{"formula": "reaction Al(CH3CH(CH3)O)(CH3)* → Al(CH3CH(CH3)O)* + CH3* on Al-terminated γ-TiAl(110)", "xc": "rev-vdW-DF2", "remark": "this method missed its lab check", "barrier height from the adsorbed reactant to the transition state [eV]": 0.95}
{"formula": "S vacancy near the interface of a-SiO2 on ML MoS2", "case": "1.5 Å into monolayer MoS2 from interface 2, site bonded to 3 Mo", "xc": "HSE06+D3(BJ)", "remark": "one site in one model; the defect moves or rebonds away from this site", "total spin magnetic moment (q = +1) [μ_B]": 1, "minimum molybdenum–molybdenum separation across the vacancy in the +1 charge state [angstrom]": 3.20, "largest Hirshfeld atomic magnetic moment, on Mo, in charge state +1 [μ_B]": 0.25}
{"formula": "amorphous Ga-Zn-O with Ga:Zn = 5:1", "case": "O atom (bonded to 3 Ga at 1.91 to 2.00 Å), sample 1, generated by quenching, no defect introduced", "xc": "r2SCAN", "remark": "such values missed their lab check; a learned potential made the glass", "electric quadrupole coupling constant C_Q of the O-17 nucleus [MHz]": 3.20, "asymmetry η_Q of the quadrupole coupling tensor": 0.29}
{"formula": "the reaction cyclo[CCCHCHCHCH]* → CCHCHCHCHC* on Ir(111)", "xc": "rev-vdW-DF2", "remark": "not checked against measurements", "reaction energy with each species adsorbed separately [eV]": -0.60}
{"formula": "CHCHCHCHCO_ads on rhodium (111)", "xc": "optB88-vdW//rev-vdW-DF2", "remark": "the same calculation in rev-vdW-DF2 missed its lab check", "ΔE_f (vs. CH4(g), H2O(g), H2(g)) [eV]": 4.56}
{"formula": "α-SiO2(0001) (quartz, bare siloxane termination + 4.9 adsorbed HBr per nm²)", "case": "surface unit cell of 1.44 nm²", "xc": "r2SCAN+rVV10", "remark": "a rebuilt layer, which a real surface needn't reach; from a provisional projection", "mean ICOHP per Br-Si bond, added Br with 1 Si neighbors [eV]": -6.70, "mean Br-Si bond order (ICOBI) for added Br bonded to 1 Si": 0.85}
{"formula": "Ga9Pt2Y3", "sg": "Immm", "case": "cell setting with a < b < c", "xc": "r2SCAN", "a [angstrom]": 4.183, "b-axis lattice constant [angstrom]": 9.992, "c [angstrom]": 12.246}
{"formula": "amorphous In-Ga-Zn oxide (In:Ga:Zn = 5:1:6)", "case": "O atom (bonded to 3 In and 1 Ga; to 2 In, 1 Ga and 1 Zn without the defect; 2.73 Å from the defect) at interstitial H (charge -1; as H on metal; nearest metals Zn at 1.7 Å, Zn at 1.8 Å, In at 2.6 Å, In at 2.9 Å and Ga at 3.0 Å)", "xc": "r2SCAN", "remark": "such values missed their lab check; a learned potential made the glass; usually not the lowest form at this charge; the sign means little, as η is near 1", "electric quadrupole coupling constant C_Q of the O-17 nucleus [MHz]": 1.70, "asymmetry η_Q of the quadrupole coupling tensor": 0.94}
{"formula": "N dangling bond (backed by two Si) near the interface of nitrided SiO2 on Si0.75Ge0.25(110) strained to Si", "case": "0.3 Å into the amorphous SiO2 from interface 2, total charge 0, reaction: N-H → bare N + H in a nearby bond", "xc": "HISS", "remark": "one path at one site in one model; the atom ends bonded to another, not bare; the bonds that change differ from those named; not checked against measurements", "reverse energy barrier [eV]": 2.63, "reaction energy [eV]": 0.80}
{"formula": "added Na atom in a-Ta50N32O18", "case": "seeded in the largest open-volume sites and relaxed, site-averaged", "xc": "r2SCAN", "remark": "a learned potential made the glass", "q_Bader(Na) at the lowest-barrier saddle point [e]": 0.83, "Bader volume of Na at the transition state of the easiest hop [Å^3]": 6.9, "m_Na at the transition state (TS) of the lowest-barrier hop [μ_B]": 0.0, "first-neighbor distance of Na at the saddle of the hop with the lowest activation energy [angstrom]": 2.02}
{"formula": "NH2/NH-terminated amorphous Si3N4 (4.3 NH2/nm², 4.3 NH/nm²)", "case": "WF6 adsorbed on a full inhibitor layer of acetylacetone (enol) (bound by Hacac + NH2* → C5H7O2* + NH3; 3.4 per nm²), 1.16 nm² surface unit cell", "xc": "HSE06-D3(BJ)//r2SCAN+rVV10", "remark": "not checked against measurements; one patch of a glass that a learned potential made; the slab has a lower form", "adsorption energy for molecular (undissociated) adsorption, negative if favourable [eV]": -0.34}
{"formula": "excess fluorine atom in a-Ta2N", "case": "not ZPE-corrected, lowest-energy site of one cell, surrounding Ta atoms at 2.15, 2.19 and 2.26 Å", "xc": "RPBE on rescaled r2SCAN geometries", "remark": "not checked against measurements; a learned potential made the glass", "solution energy per atom at the energetically most favourable site, relative to F2(g) [eV]": -2.78}
{"formula": "reaction Ru(cyclo[CH2CHCHCHCHCH])* → Ru* + cyclo[CH2CHCHCHCHCH]* on Ru(0001) precovered with 9.8 O per nm²", "case": "1.02 nm² surface supercell", "xc": "optB88-vdW//rev-vdW-DF2", "remark": "the same calculation in rev-vdW-DF2 missed its lab check on clean surfaces' barriers; the barrier may be too high, as the path starts above the reactants' lowest state; the layer rearranges into a higher form than its reference, and a lower one may exist; DFT didn't follow the whole path", "barrier height from the adsorbed reactant to the transition state [eV]": 2.85}
{"formula": "a-InGaZnO4", "case": "In atom (bonded to 5 O; 3.25 Å from the defect) at interstitial H (charge -1; as a hydroxyl; nearest metals Ga at 2.4 Å, In at 2.6 Å, Ga at 2.7 Å, Zn at 2.8 Å and In at 3.3 Å)", "xc": "HSE06 on r2SCAN geometries", "remark": "such values missed their lab check, which had only other elements; a learned potential made the glass; it may ionize in a larger cell; metals trap two of the electrons, and in HSE06 such forms are almost never as stable as charge +1", "¹¹⁵In nuclear quadrupole coupling constant (C_Q) [MHz]": 149}
{"formula": "hcp Ru(0001) / D513 Cu2Al3(11-20) junction", "case": "stacking from bottom to top, 11:2 coincidence cell, strain ≤ 2%, close-packed rows rotated by 1° from one crystal to the next", "xc": "r2SCAN", "remark": "an idealized interface", "electrons lost per unit area by the lower Ru (Bader analysis, negative if gained) [e/nm²]": -7.1, "net Bader charge per area σ_Bader of the upper Cu2Al3 [e/nm²]": 7.1}
{"formula": "amorphous HfO2 between Ru(0001) electrodes", "case": "Ru atom (bonded to 9 Ru at 2.59 to 2.73 Å and 2 Hf at 3.15 to 3.27 Å; 2.2 Å from the defect's centre; in the electrode's outer plane) at an O vacancy (2.2 Å into the amorphous HfO2 from the electrode's outer plane) in a stack", "xc": "r2SCAN ΔSCF", "remark": "atoms' shifts narrowly missed their lab check; one small model of the interface; the stack has a lower, rebuilt form; includes a wider rearrangement of the stack", "Ru 3d chemical shift relative to the same atom in the absence of the defect [eV]": -0.34}